Computed values

When AlCl2I adsorbed on Al/Rh-terminated RhAl(110) is calculated with detailed balance with unit sticking on rev-vdW-DF2 (remark: this method missed its lab check on binding energies; a pose with a barely broken bond is lower; some starts fell apart, so it may be short-lived), the log₁₀ of the desorption rate coefficient in s⁻¹ at 200 °C is -8.0, the log₁₀ of the desorption rate coefficient in s⁻¹ at 300 °C is -3.7 and the log₁₀ of the desorption rate coefficient in s⁻¹ at 400 °C is -0.8. When single Re atom on freestanding pristine monolayer WS2 in the 1H phase is calculated with HSE06+rVV10 on r²SCAN+rVV10 geometries (remark: the same calculation in r2SCAN+rVV10 missed its lab check; a second code binds it more weakly), the saddle-point energy for passing through, measured from the free-atom limit is 1.02 eV. We ran ωB97M-V without VV10//ωB97X-D3(BJ) on gaseous GaMe2(NH2) (name: amidodimethylgallium) and found that its dipole moment μ is 0.12 D. We ran harmonic transition-state theory on RPBE//rev-vdW-DF2 on the reaction Ru(acac)3* → Ru(CH3C(O)CHC(CH2)O)(acac)2* + H* on Ru(0001) precovered with 3.8 NH per nm² (1.59 nm² cell, acac: acetylacetonate) (remark: may be too fast, as any rise to the separated fragments isn't counted; the reactant is unbound in this method, so this means little) and found that its log10(kf/s⁻¹) at 200 °C is 12.9, its log10(kf/s⁻¹) at 300 °C is 12.9 and its log10(kf/s⁻¹) at 400 °C is 13.0. When CH4 adsorbed on Rh(111) precovered with 4.0 CHC per nm² (1.01 nm² cell) is calculated with rev-vdW-DF2 (remark: the surface itself rearranges), the C–H bond length in the adsorbate is 1.10 Å. We ran r²SCAN+rVV10 on the etch step (*Si)SiH2(OH) + H2O(g) → *SiH + SiH2(OH)2(g) (H2O breaking the last Si-Si back bond) on hydrogen-terminated silicon (111) with one Si-H bond per top-layer atom (1.15 nm² cell) and found that its Si-O distance at the transition state (a bond that the reaction forms) is 1.83 Å, its Si-H distance at the transition state (a bond that the reaction forms) is 2.27 Å, its scissile O–H bond length in the transition structure is 1.01 Å, its TS bond distance of the Si–Si bond cleaved in the reaction is 2.96 Å and its lower bound on the imaginary frequency of the transition state is 218 cm^-1. We ran r²SCAN+rVV10 on Co5/Cu(111) (lowest form found, unreacted with the surface) (remark: this method missed its lab check) and found that its per-atom dissociation energy of the supported cluster into isolated adatoms is 0.55 eV, its energy cost of splitting off one atom as an isolated adatom is 0.88 eV, its Eb/n relative to isolated gas-phase atoms (positive = bound) is 3.69 eV and its ΔE of fission into supported clusters of size 3 and 2 is 1.28 eV. When an O atom (bonded to 4 In; 2.89 Å from the defect) at an O vacancy holding two H (charge 0; as two H on metals; the missing O was bonded to 2 In and 2 Ga; nearest metals Ga at 2.1 Å, In at 2.1 Å, Ga at 2.2 Å, In at 2.5 Å and Ga at 3.3 Å) in a-In-Ga-O (cation ratio In:Ga = 3:1) is calculated with HSE06 on r²SCAN geometries (remark: such values missed their lab check; a learned potential made the glass), the C_Q(¹⁷O) is 1.97 MHz. When an O atom (bonded to 3 Ga; 3.20 Å from the defect) at an O vacancy (charge 0; the missing O was bonded to 2 Ga; nearest metals Ga at 1.3 Å, Ga at 1.6 Å, Ga at 3.0 Å, Ga at 3.5 Å and Ga at 3.7 Å) in amorphous Ga2O3 is calculated with r2SCAN (remark: not checked against measurements; a learned potential made the glass; includes a lasting rearrangement of the glass; with the core hole its sign may differ), the initial-state O 1s core-level binding energy shift relative to the O average in the defect-free film is -0.23 eV and the O 1s BE shift (initial state only, same atom, defective minus pristine) is -0.10 eV. We ran ωB97M-V//ωB97X-D3(BJ) on gaseous Ru(allyl)2(CO)2 (name: bis(allyl)dicarbonylruthenium) and found that its Ru 4d component of the MO emptied upon vertical ionization is 78 %, its C 2p component of the MO emptied upon vertical ionization is 11 %, its O 2p component of the MO emptied upon vertical ionization is 6 % and its hole-orbital RMS radius (vertical ionisation) is 1.5 Å. We ran r2SCAN on an O atom (bonded to 2 In and 2 Zn; 3.51 Å from the defect) at an O vacancy (charge 0; the missing O was bonded to 2 In and 2 Zn; nearest metals In at 2.0 Å, Zn at 2.0 Å, Zn at 2.1 Å, In at 2.4 Å and Zn at 3.4 Å) in a-In-Zn-O (cation ratio In:Zn = 1:2) (remark: not checked against measurements; a learned potential made the glass; it may ionize in a larger cell; with the core hole its sign may differ) and found that its initial-state O 1s core-level binding energy shift relative to the O average in the defect-free film is -0.16 eV and its O 1s BE shift (initial state only, same atom, defective minus pristine) is 0.14 eV. We ran HSE06-D3(BJ)//r²SCAN+rVV10 on the reaction F* + H* → HF(g) (recombinative desorption) at two bonded surface atoms (Si-F and Ge-H) on otherwise H-covered Si(110) (1.25 nm² cell) (remark: not checked against measurements) and found that its energy of reaction including desorption of the gaseous product is 2.71 eV, its reaction energy (to the adsorbed products, before desorption) is 2.49 eV and its ΔE for desorption of the volatile product is 0.22 eV. We ran r2SCAN on NaCl-type ZnO with Cd substituting 25% of the cations (stress-free, one quasi-random Zn36Cd12O48 cell) (remark: the same calculation in r2SCAN+rVV10 missed its lab check) and found that its energy above the wurtzite phase is 166.9 meV per formula unit. We ran PBE0-D3(BJ)//ωB97X-D3(BJ) on the gas-phase dissociation NbOBr → NbO + Br (remark: not checked against measurements) and found that its bond cleavage energy at 0 K is 3.81 eV. When ZrCu2P2 (space group P-3m1) (r2SCAN structure) is calculated with r2SCAN, the mean Fermi velocity vF is 6.40 ×10⁵ m/s. When an ordered monolayer of the carboxylic acid C7H6O2 (R-COOH → RCOO* + H*, R = phenyl, H* on a surface anion) on clean monoclinic HfO2(001) (3.79 molecules per nm², 2 per cell) is calculated with BEEF-vdW on rev-vdW-DF2 geometries (remark: not checked against measurements; includes a rearrangement of the surface), the energy change per molecule on reaction of the gas with the uncoated surface (negative if energy is released) is -1.97 eV. When SiHCH2CHCH2* on the Ni-terminated δ-Ni2Si(100) surface (axes b < a < c) is calculated with rev-vdW-DF2, the shortest interfacial C–Ni bond, adsorbate C to surface Ni is 2.04 Å, the shortest interfacial Si–Ni bond, adsorbate Si to surface Ni is 2.23 Å, the shortest adsorbate-surface Si-Si bond length is 2.82 Å, the shortest interfacial H–Ni bond, adsorbate H to surface Ni is 1.65 Å, the maximum C–C bond distance in the adsorbate is 1.51 Å and the C–Si bond length in the adsorbate is 1.93 Å. When an F atom (bonded to Si of the surface) of reacted GeF4 (split into F3GeHO (with OH from the slab, with no bond to the surface) and F (on Si)) on α-cristobalite SiO2(101) surface with 4.9 single silanol groups per nm² (coverage 0.61 per nm²) is calculated with r²SCAN ΔSCF on r²SCAN+rVV10 geometries (remark: its lab check passed, but had no case like this; other products may be lower), the F 1s XPS binding energy referred to the vacuum level of the surface before adsorption and calibrated to a single measured peak is 692.57 eV. We ran scalar-relativistic r²SCAN on an isolated pair of neutral Ne and As atoms (lowest electronic state found) and found that its energy separation of the two lowest-lying electronic configurations found at an internuclear distance of 0.25 Å is 0.33 eV, its energy separation of the two lowest-lying electronic configurations found at an internuclear distance of 0.3 Å is 0.49 eV, its energy separation of the two lowest-lying electronic configurations found at an internuclear distance of 0.45 Å is 0.64 eV, its energy separation of the two lowest-lying electronic configurations found at an internuclear distance of 1.8 Å is 0.20 eV and its energy separation of the two lowest-lying electronic configurations found at an internuclear distance of 2 Å is 0.53 eV. We ran DD-r²SCAN on Fe_Ge in diamond-cubic Ge (space group Fd-3m, no. 227) (net spin 2 μB at charge 0 and 3 μB at charge -1, in a metastable form at charge -1) (remark: the spin is unsure; may be a broken-symmetry spin state; a lower electronic state was found; depends on the cell's size; such values missed their lab check) and found that its lattice relaxation energy in charge state 0, starting from the relaxed structure of charge state -1 is 0.03 eV, its SHR in charge state 0, from the geometry of charge state -1 is 3.6, its energy of the effective phonon mode at charge 0, 1D configuration coordinate for the 0/-1 transition is 8 meV, its lattice relaxation energy in charge state -1, starting from the relaxed structure of charge state 0 is 0.05 eV, its SHR in charge state -1, from the geometry of charge state 0 is 5.1 and its energy of the effective phonon mode at charge -1, 1D configuration coordinate for the 0/-1 transition is 10 meV. We ran r2SCAN on polar orthorhombic (Pca21) Hf0.5Zr0.5O2 with Gd on 6.25% of the cation sites and compensating vacancies on 1.56% of the O sites (stress-free, one quasi-random Hf15Zr15Gd2O63 cell) and found that its average clamped static dielectric constant is 23.8, its static dielectric tensor component ε11 at fixed strain, with 1 along the long axis a is 20.5, its constant-strain static dielectric constant, b-axis component is 25.2 and its clamped static relative permittivity along the polar axis c is 25.7. When the product complex of the gas-phase oxygen transfer Ir(acac)(CO)2 + N2O → IrO(acac)(CO)2 + N2 (singlet; acac: acetylacetonate) is calculated with ωB97M-V//ωB97X-D3(BJ) (remark: not checked against measurements; spin-contaminated), the enthalpy minus the summed enthalpies of the isolated reactants, all at 298 K is 78.3 kJ/mol. We ran PBEsol on wurtzite AlN with Li on 12.5% of the cation sites and P on 12.5% of the cation sites (stress-free, one quasi-random Al36Li6P6N48 cell) (remark: the same calculation in r2SCAN+rVV10 missed its lab check) and found that its optical dielectric constant normal to the c-axis is 4.85 and its εzz^∞ (z ∥ c) is 5.12. When polar o-phase ZrO2 (Pca2_1) doped with La on 6.25% of cation sites, with 1.56% of the O sites vacant for charge compensation and a further 1.56% vacant uncompensated (stress-free, one quasi-random Zr30La2O62 cell) is calculated with HSE06 (remark: not checked against measurements), the average clamped static dielectric constant is 26.5, the ⟨ε∞⟩ is 4.91, the static dielectric tensor component ε11 at fixed strain, with 1 along the long axis a is 22.0, the constant-strain static dielectric constant, b-axis component is 27.7 and the clamped static relative permittivity along the polar axis c is 29.7.